First-principles data

crystal, space group, case, functional, remark, result
Ni₄La₂GeAs₃, P4̄m2, -, r²SCAN, -, barycentre of the filled part of the As 4p band referenced to the Fermi energy -4.04 eV
K3LuSi3O9, Pmn21, -, r2SCAN shifted to the HSE06 gap, -, long-wavelength refractive index 1.57; electronic part of the relative permittivity (ε_el) 2.46; optical constant n at 589 nm 1.58; long-wavelength birefringence 0.013; birefringence (λ = 589 nm) 0.013; Abbe's number 64
Ag₃MgSr₂Sb₄, P4̄m2, 121Sb Mössbauer spectroscopy, r2SCAN+rVV10, -, average Mössbauer isomer shift (IS) referenced to InSb -0.06 mm/s
BiZnTi₆, Pm3̄, -, r²SCAN, "With all its spins parallel, the crystal lies 3.4 meV per spin above this order in r2SCAN, which is far more than in the model. So its spins don't follow the model, and none of these values can be relied on", mean atomic spin moment of titanium including its induced spin density 0.85 μB
Cu₉Mg₂La, P6₃/mmc, -, r²SCAN, -, La 5d PDOS per atom integrated over occupied states 2.8; barycentre of the filled part of the La 5d band referenced to the Fermi energy -2.86 eV; La 4f PDOS per atom integrated over occupied states 0.2; barycentre of the filled part of the La 4f band referenced to the Fermi energy -2.36 eV; Cu 3d PDOS per atom integrated over occupied states 9.8; barycentre of the filled part of the Cu 3d band referenced to the Fermi energy -3.16 eV
Ca₅Ge₃H, I4/mcm, -, r²SCAN, -, Ca 3d partial density of states at the Fermi level per eV per Ca atom 0.30; Ge 4s partial density of states at the Fermi level per eV per Ge atom 0.002; Ge 4p partial density of states at the Fermi level per eV per Ge atom 0.80; H 1s partial density of states at the Fermi level per eV per H atom 0.002
K3HgF6, P21/c, -, r²SCAN, -, net magnetization 0.064 T
V₇P₆O₂₄, P1̄, -, r2SCAN+U, -, energy above the convex hull 11 meV/atom; crystal density 3.72 g/cm3
Sn₂PbGeBr₈, P2/m, -, r2SCAN+rVV10, -, "effective mass of holes in a direction inclined at 15° to [101̄] 0.48 mₑ; effective mass of holes in a direction inclined at 17° to [101] 0.78 mₑ; b-axis hole mass m_h,b 1.1 mₑ"
cadmium(II) bromide, P6₃mc, -, r2SCAN+rVV10, -, electric field gradient V_zz at Cd 0.75 ×10²¹ V/m²; Cd-site field-gradient asymmetry parameter 0.00
CdLi₂Ge, Fm3̄m, -, r²SCAN, -, formation energy -0.25 eV per atom
FeMoCl6, P-31c, -, r2SCAN+U+rVV10 shifted to the HSE06 gap, -, long-wavelength refractive index 2.12; electronic part of the relative permittivity (ε_el) 4.49; optical constant n at 589 nm 2.04; long-wavelength birefringence 0.119; birefringence (λ = 589 nm) 0.211; direct absorption edge (α = 1 μm⁻¹) 1.89 eV
ZnRhGe, P4/nmm, -, r²SCAN, -, Rh 4d partial density of states at the Fermi level per eV per Rh atom 0.45; Zn 3d partial density of states at the Fermi level per eV per Zn atom 0.006; Ge 4s partial density of states at the Fermi level per eV per Ge atom 0.075; Ge 4p partial density of states at the Fermi level per eV per Ge atom 0.27
LaRuGa, C2/m, -, r²SCAN, -, La 5d partial density of states at the Fermi level per eV per La atom 0.43; La 4f partial density of states at the Fermi level per eV per La atom 0.086; Ru 4d partial density of states at the Fermi level per eV per Ru atom 0.57; Ga 4s partial density of states at the Fermi level per eV per Ga atom 0.057; Ga 4p partial density of states at the Fermi level per eV per Ga atom 0.49
Nb3Si2, P4/mbm, -, r²SCAN, -, Nb 4d PDOS per atom integrated over occupied states 4.4; barycentre of the filled part of the Nb 4d band referenced to the Fermi energy -2.78 eV; Si 3p PDOS per atom integrated over occupied states 2.8; barycentre of the filled part of the Si 3p band referenced to the Fermi energy -4.18 eV
NiSiTe, Pca2₁, -, r²SCAN, -, avg. Bader vol. (Ni) 13.6 Å^3; avg. Bader vol. (Si) 15.1 Å^3; avg. Bader vol. (Te) 24.3 Å^3
LaPt2Ga5, Immm, -, r²SCAN, -, compression modulus 106 GPa
NaPuO₅C, P6₃/mmc, -, r²SCAN, -, energy above the convex hull 13 meV/atom; cohesive energy (E_coh) 5.63 eV per atom; crystal density 5.85 g/cm3; formation enthalpy with spin-orbit coupling -2.374 eV per atom
LaGeI, P3̄m1, -, r2SCAN+rVV10, -, mean imaginary dielectric constant ε₂ due to interband transitions at wavelengths of 800 to 2500 nm 14
ZnIr₂HfLa, I4̄m2, -, r²SCAN, -, intensity reflection coefficient at 450 nm 50 %; intensity reflection coefficient at 550 nm 52 %; intensity reflection coefficient at 633 nm 52 %; intensity reflection coefficient at 650 nm 51 %
Eu(H₂PO₄)₂·H₂O, P1̄, -, r2SCAN+rVV10, -, electron effective mass at 8° from the a axis 0.53 mₑ; effective electron mass at 11° to the b* axis 0.55 mₑ; m_e* (8° from c*) 0.61 mₑ
CrAgF₆, P1̄, -, r2SCAN+U+rVV10, -, elastic tensor component C44 21.6 GPa; elastic tensor component C55 38.2 GPa; elastic tensor component C66 21.2 GPa; elastic tensor component C14 -13.8 GPa; elastic tensor component C15 14.5 GPa; elastic tensor component C16 0.2 GPa
Al₃ZnAu₄La₂, P4̄m2, -, r²SCAN, -, "real dielectric function ε_1(633 nm) -4.4; optical dielectric constant (imaginary part, 633 nm) 13"
Au₂CaGe₂, I4/mmm, -, r²SCAN, -, bare conduction-electron plasma energy E_p 5.85 eV; lowest of the three principal unscreened plasma energies 5.22 eV; lowest plasmon energy 13.81 eV; solar absorptance α_s (opaque) 43 %; visible transmittance T_vis at a film thickness of 10 nm 33 %; width of the energy range where the principal components of Re ε differ in sign 0.00 eV
Y₂LaSi₆, P6/mmm, -, r²SCAN, -, electric field gradient V_zz at Si -2.31 ×10²¹ V/m²; Si-site field-gradient asymmetry parameter 0.46
BiAgOSe, Pca2₁, -, r2SCAN shifted to the HSE06 gap with spin–orbit coupling, -, long-wavelength refractive index 3.32; electronic part of the relative permittivity (ε_el) 11.0; optical constant n at 589 nm 4.25; long-wavelength birefringence 0.142; birefringence (λ = 589 nm) 0.167; direct absorption edge (α = 1 μm⁻¹) 1.57 eV
Bi₃Rh₂Mg₈, Cmmm, -, r²SCAN, -, imaginary dielectric function ε_2 (interband only) at 0.5 eV 42; imaginary dielectric function ε_2 (interband only) at 0.75 eV 42; imaginary dielectric function ε_2 (interband only) at 1 eV 34; imaginary dielectric function ε_2 (interband only) at 1.25 eV 29; imaginary dielectric function ε_2 (interband only) at 1.5 eV 25; imaginary dielectric function ε_2 (interband only) at 2 eV 20
BaTa4S8, P-1, -, r2SCAN+rVV10, -, Ba 5d partial density of states at the Fermi level per eV per Ba atom 0.097; Ta 5d partial density of states at the Fermi level per eV per Ta atom 0.89; S 3p partial density of states at the Fermi level per eV per S atom 0.12
TaInMn₂O₆, R3, -, r2SCAN+U, -, electron DOS effective mass 0.29 mₑ; conduction-band effective DOS at 300 K 3.9e+18 cm⁻³; CB1–CB2 separation within the CBM spin channel 0.68 eV; energy of the opposite-spin conduction band minimum above the CBM 0.11 eV; hole effective mass m_p* 3.9 mₑ; valence-band density-of-states effective mass 3.5 mₑ
cubic scandium trihydride, -, -, r²SCAN, -, C_abs/V of a small sphere in water (400–700 nm) 20 μm²/μm³; C_abs/V of a small sphere in water (700–1350 nm) 6.4 μm²/μm³
PdRh₄Y₅, P4/mmm, -, r²SCAN, -, avg. Bader vol. (Y) 14.7 Å^3; avg. Bader vol. (Rh) 25.7 Å^3; avg. Bader vol. (Pd) 26.0 Å^3
Sc3Ni3Si, C2/m, -, r²SCAN, -, imaginary dielectric function ε_2 (interband only) at 0.5 eV 74; imaginary dielectric function ε_2 (interband only) at 0.75 eV 49; imaginary dielectric function ε_2 (interband only) at 1 eV 31; imaginary dielectric function ε_2 (interband only) at 1.25 eV 31; imaginary dielectric function ε_2 (interband only) at 1.5 eV 26; imaginary dielectric function ε_2 (interband only) at 2 eV 18